First-principles data

PET-OMat-S (machine-learned potential) predicts that the neutral Al vacancy (V_Al) (site 2 of 4) in ordered Ga0.125Al0.875As (space group Amm2) (64-atom cell, μi = μi(pure element)) has a defect formation enthalpy ΔHf of 3.74 eV.

r2SCAN+SOC gives a Pb dopant on a Zr site (Pb_Zr) in ordered Hf0.5Zr0.25Ti0.25N (space group P4/mmm) (substituted fraction x = 1/4) (remark: doubtful: it includes the strain energy of another functional's geometry) an energy of substitution of 8.34 eV.

r2SCAN meta-GGA predicts that the neutral C vacancy (V_C) in As1 C2 Hf4 Sn1 (space group P-6m2) (32-atom supercell) has a mean radial shift ⟨Δr⟩ of the defect's first neighbours (negative if inward) of 0.069 angstrom and a largest displacement of a host atom of 0.072 angstrom.

HSE06 hybrid DFT predicts that a neutral N interstitial defect (N_i) in Rh3 Si1 Zr2 (space group R-3m) (24-atom cell, μi = μi(pure element)) (remark: doubtful: it includes the strain energy of another functional's geometry) has a defect formation enthalpy ΔHf of -0.04 eV.

r2SCAN meta-GGA gives a (100)-oriented surface of Fe1 Ni1 Pt2 (space group I-4m2) (3.7 Å thick) (remark: doubtful) a near-EF spin polarization of -54.17 %.

PET-MAD-S 1.6 (machine-learned potential) gives C2 Ga2 Mo3 Ti1 (space group P3m1) (remark: without LO-TO splitting) a highest optical phonon frequency at Γ of 594 1/cm.

r2SCAN meta-GGA gives a Pb dopant on a Ga site (Pb_Ga) (next to 6 Ga and 6 V) in C2 Ga2 Mn1 V3 (space group P3m1) (12.5% Pb doping) a DOS within ~0.4 eV of EF of 0.496 states/eV per atom, a near-EF spin polarization of -13.63 %, a total spin magnetic moment of the cell of 10.02 Bohr magnetons and a maximum local spin moment of 2.576 Bohr magnetons.

DFT (PBEsol) gives Al1 Ga5 N5 P1 (space group P1) an electron band mass of 0.16 m₀.

DFT-LDA predicts that a (11-20)-oriented surface of C1 Hf2 Si1 (space group P6_3/mmc) (6.5 Å thick) (remark: doubtful) has a DOS within ~0.2 eV of EF of 0.579 states/eV per atom.

DFT (PBEsol) predicts that a (110)-oriented surface of half-Heusler HfPtPb (space group F-43m) (4.5 Å thick) has a surface formation energy of 1.47 J/m2.

HSE06 hybrid DFT gives Cu1 K1 Mg1 S2 (space group P-1) a calculated widest band gap in the vicinity of the Fermi level of 3.685 eV and a calculated energy of the lowest unoccupied state relative to the highest occupied state of 3.685 eV.

r2SCAN meta-GGA gives neutral Ge on the Pd site (Ge_Pd) (site 1 of 3) in Ca2 Ge3 Pd4 Sc1 (space group P-4m2) (30-atom cell, μi = μi(pure element)) a defect formation enthalpy ΔHf of 1.12 eV.

WC predicts that the (010) surface of BiAs3Se6 (space group P21/m) (7.7 Å film) has an ionization energy of 5.06 eV.

HSE06 hybrid DFT gives Cl3 Li2 Tl1 (space group P-4m2) a harmonic average of the effective mass of holes over crystal directions of 1.698 m₀, a G_Hill of 9.30 GPa, an isotropic Young's modulus in the Voigt–Reuss–Hill (VRH) scheme of 24.77 GPa, an elastic modulus C11 of 42.60 GPa, an elastic modulus C12 of 11.23 GPa and an elastic modulus C13 of 19.13 GPa.

SG4 gives an Al dopant on a Sn site (Al_Sn) in Ge6 Sn1 (space group P-1) (substituted fraction x = 1/4) a calculated energy of the lowest unoccupied state relative to the highest occupied state of 0.000 eV.

mBEEF gives Bi1 Mg15 (space group P-6m2) a DOS within ~0.4 eV of EF of 0.402 states/eV per atom.